Computed values

| Crystal | Symmetry | Theory | Volume [Å³ per atom] |
|---|---|---|---|
| strontium tantalum nitride (Sr<sub>3</sub>TaN<sub>3</sub>) | Cmcm, orthorhombic | PET-MAD-S 1.6+D3(BJ) (machine-learned potential) | 19.5 |
| Pt<sub>7</sub>Ga<sub>2</sub>Sn intermetallic | I4/mmm, tetragonal | GGA-PBEsol | 16.1 |
| LaIrGeN | P4/nmm | r²SCAN | 17.5 |
| ordered ZnSn<sub>0.5</sub>Ge<sub>0.5</sub>N<sub>2</sub> | Pmn2<sub>1</sub>, orthorhombic | PET-OMAD-S (machine-learned potential) | 12.3 |